Calculated properties

Crystal	Space group	Method	Remark	Enthalpy of formation [eV per atom]	observed
L21 AlCu$_{2}$Ti	-	optB88-vdW	-	-0.32	-
AgLuSe$_{2}$	P2/m	DFT-PBEsol	-	-1.12	-
SrSn5Te6	C2/m	DFT-HSE06	doubtful: it includes the strain energy of another functional's geometry	-0.53	-
Sn$_{2}$MgAs$_{2}$	Cmc2$_{1}$	DFT (LDA)	doubtful: it includes the strain energy of another functional's geometry	-0.13	-
NbZrHf$_{2}$N$_{4}$	Pmmm	DFT-PBEsol	-	-1.79	-
Cu$_{2}$Sr$_{2}$SSeF$_{2}$	P4mm	DFT-PBEsol	-	-2.09	-
RhV	P4/mmm	revTPSS	-	-0.36	-
TiLuGe	P4/nmm	DFT-PBEsol	-	-0.74	-
ordered Mo$_{2}$Si$_{0.25}$Ge$_{0.75}$	P422	PET-MAD-S 1.6 (machine-learned potential)	-	-0.06	-
SrMgNF	R3m	PET-MAD-S 1.6 (machine-learned potential)	-	-1.89	-
Cu$_{3}$Ru	Cmmm	DFT-HSE06	-	0.16	-
SrGeP	P4/nmm	DFT-HSE06	-	-0.68	-
Zr$_{3}$Zn	P-6m2	DFT (LDA)	-	0.00	-
Nb$_{3}$HfP$_{2}$	I4mm	DFT-r2SCAN	-	-0.87	-
ZnGa3Al4	Imm2	vdW-DF2	doubtful: it includes the strain energy of another functional's geometry	0.17	-
Zn$_{2}$Mg$_{2}$SSe$_{3}$	P3m1	PET-OMat-S+D3(BJ) (machine-learned potential)	-	-0.97	-
α-NiS	P63/mmc	DFT-PBEsol	-	-0.39	formation enthalpy -92.8 kJ/mol (NiAs type, 298 K)
InAgAu$_{2}$	P4/mmm	DFT-PBEsol	-	-0.13	-
GaRhRuSc	F-43m	DFT-HSE06	-	-0.93	-
SnPb$_{5}$Te$_{6}$	P-3m1	DFT-HSE06	-	-0.43	-
PbSi$_{4}$C	Imm2	vdW-DF3-opt1	-	0.48	-
Ga$_{2}$MgS$_{2}$Te$_{2}$	C2	PET-OMAD-S+D3(BJ) (machine-learned potential)	-	-0.68	-
Sn$_{4}$SrS$_{5}$	Immm	DFT-PBEsol	-	-0.80	-
Ge$_{3}$S$_{2}$Se$_{4}$	P-3m1	optB88-vdW	doubtful: it includes the strain energy of another functional's geometry	-0.21	-
CuLi$_{4}$NBrCl	Imm2	DFT-PBEsol	-	-1.04	-
YMgNO	P4/mmm	RPA@r2SCAN	-	-2.33	-
PtLa$_{2}$	I4/mcm	r2SCAN+rVV10	-	-0.78	-
Sr$_{2}$La$_{2}$S$_{3}$OCl$_{2}$	Pm	DFT-PBEsol	-	-2.30	-
BiNa$_{2}$Rb	Fm-3m	DFT-PBEsol	-	-0.38	-
wurtzite GaN	P63mc	r2SCAN+D3(BJ)	doubtful: it includes the strain energy of another functional's geometry	-0.66	formation enthalpy -160 kJ/mol
ordered Sn$_{0.5}$Ge$_{0.2}$Si$_{0.3}$	R3m	DFT (LDA)	-	0.16	-
Ga2AlP2As	I-4m2	r2SCAN+D3(BJ)	-	-0.55	-